r²SCAN gives Ba2SnS4 in No. 11 a mean interatomic distance between tin and its 4 nearest neighbouring atoms of 2.386 angstrom.